DFT results

At the DFT-r2SCAN level, CdS in P63mc (wurtzite structure, in tension along [0001], other stresses relaxed) shows a distance between the Cd-S neighbours that the load stretches most (at 0% tensile strain) of 2.549 Å, a distance between the Cd-S neighbours that the load stretches most (at 1% tensile strain) of 2.554 Å, a distance between the Cd-S neighbours that the load stretches most (at 2.5% tensile strain) of 2.563 Å, a distance between the Cd-S neighbours that the load stretches most (at 5% tensile strain) of 2.584 Å, a distance between the Cd-S neighbours that the load stretches most (at 7.5% tensile strain) of 2.611 Å and a distance between the Cd-S neighbours that the load stretches most (at 10% tensile strain) of 2.646 Å.